First-principles data

Within RPBE//rev-vdW-DF2, CH3CH(CH3)OH* on Mo(110) at an acac precoverage of 2.3 nm⁻² (1.75 nm² cell, acac: acetylacetonate) (remark: the same calculation in rev-vdW-DF2 missed its lab check on clean surfaces; the layer has a lower arrangement that the search missed; the clean surface's cell may differ in width) is found to have an E_ads − E_ads(clean surface), positive if weaker of 0.97 eV.

Within r2SCAN+rVV10//rev-vdW-DF2, atomic H adsorbed on Ru(10-15) precovered with 1.2 dmbd per nm² (1.69 nm² cell, dmbd: 2,3-dimethylbutadiene) (remark: the same calculation in rev-vdW-DF2 missed its lab check on clean surfaces; the clean surface's cell may differ in width) is found to have an E_ads − E_ads(clean surface), positive if weaker of -0.02 eV.

Within RPBE//rev-vdW-DF2, NH2NH adsorbed on a (111) iridium surface already carrying 1.2 ethylcyclopentadienyl ligands per square nanometer (1.61 nm² cell) (remark: the same calculation in rev-vdW-DF2 missed its lab check on clean surfaces; the clean surface's cell may differ in width) is found to have an E_ads − E_ads(clean surface), positive if weaker of 0.37 eV.

Within RPBE//rev-vdW-DF2, SiH3 adsorbed on Co/Si-terminated CoSi(100) precovered with 0.6 iPr-dad per nm² (1.56 nm² cell, iPr-dad: 1,4-diisopropyl-1,4-diazabutadiene) (remark: the same calculation in rev-vdW-DF2 missed its lab check on clean surfaces; the clean surface's cell may differ in width) is found to have an E_ads − E_ads(clean surface), positive if weaker of -0.07 eV.

Si2Cl6 on the Si-terminated CoSi2(111) surface bearing 3.4 acetylacetonate ligands per nm² (1.49 nm² cell, acac: acetylacetonate) was studied in r2SCAN+rVV10//rev-vdW-DF2 (remark: the same calculation in rev-vdW-DF2 missed its lab check on clean surfaces; the surface itself rearranges; the layer rearranges into a lower form than its reference; the layer has a lower arrangement that the search missed; the clean surface's cell may differ in width), where its E_ads − E_ads(clean surface), positive if weaker equals 0.03 eV.